DFT results

compound & symmetry & functional & result \\
\hline
Cr3Mn2Ga2 & R-3m & r2SCAN & Bader partial charge averaged over Cr sites 0.22 e; Bader partial charge averaged over Mn sites 0.16 e; Bader partial charge averaged over Ga sites -0.49 e \\
LiAcPt2In & I-4m2 & r2SCAN & CIE L* 74; a* coordinate in CIELAB color space 9; b* coordinate in CIELAB colour space 10; CIE 1976 a,b chroma 14 \\
Br$_3$IrLa$_3$ & #214 & r²SCAN+rVV10 & La–Ir nearest-neighbor distance 2.86 Å; La–Br nearest-neighbor distance 3.16 Å \\
K3NaCe2S6 & C2/m & r²SCAN + spin-orbit coupling & valence-band spin-splitting energy 0.00 meV; VB spin-splitting coefficient α 0.00 eV Å; spin splitting of the conduction band 0.00 meV; conduction-band spin-splitting coefficient α 0.00 eV Å \\
AsNb$_3$Se$_3$ & #176 & r2SCAN & magnitude of the As quadrupole coupling constant 0.497 MHz; highest nuclear quadrupole resonance frequency of arsenic 0.249 MHz; V$_{zz}$(Se) 4.00 ×10²¹ V/m²; EFG asymmetry parameter η at the Se site 0.21 \\
O$_3$PRb$_2$ & #12 & r2SCAN & P–O nearest-neighbor distance 1.54 Å; Rb–O nearest-neighbor distance 2.82 Å \\
Ce$_4$PSe$_3$ & #65 & r²SCAN+rVV10 & magnetic moment per atom 0.0 μ_B/atom \\
Al(HPO$_4$)(H$_2$PO$_4$)·H$_2$O & #14 & HSE06 & computed direct band gap 7.78 eV; computed band gap with SOC 7.74 eV \\
Ge$_2$InY$_2$ & #127 & r2SCAN & optical reflectivity R at 450 nm 53 %; optical reflectivity R at 550 nm 49 %; optical reflectivity R at 633 nm 58 %; optical reflectivity R at 650 nm 59 % \\
K$_5$Se$_3$ & #87 & r²SCAN+rVV10 & shortest Se–Se distance 2.43 Å; shortest K–K distance 3.00 Å; K–Se nearest-neighbor distance 3.19 Å \\
FeAlBr6 & Cm & r²SCAN+U+rVV10 & volume 34 Å³ per atom \\
SSe$_3$Sn$_2$ & #2 & r²SCAN+rVV10 & hole density-of-states effective mass 5.4 mₑ; valence band effective density of states N$_v$ at 300 K 3.1e+20 per cm³; VB1–VB2 splitting 0.01 eV \\
Ag$_{14}$GeSn & #38 & r2SCAN & D(E$_F$) with spin-orbit interaction 0.26 per eV per atom \\
GeI$_4$O$_{12}$ & #2 & r²SCAN+rVV10 & average QTAIM atomic volume of Ge 6.0 Å³; average QTAIM atomic volume of I 15.7 Å³; average QTAIM atomic volume of O 14.6 Å³ \\
F$_{12}$H$_6$Tc & #148 & r²SCAN+rVV10 & conduction-band density-of-states effective mass 31 mₑ; CB effective density of states at 300 K 4.4e+21 per cm³; ΔE to next CB (same spin) 0.00 eV; energy offset to the CBM of the other spin channel 0.42 eV; hole density-of-states effective mass 15 mₑ; valence band effective density of states N$_v$ at 300 K 1.5e+21 per cm³ \\
P$_2$SbSc$_4$ & #63 & r2SCAN & Sc–P nearest-neighbor distance 2.55 Å; Sc–Sb nearest-neighbor distance 2.90 Å \\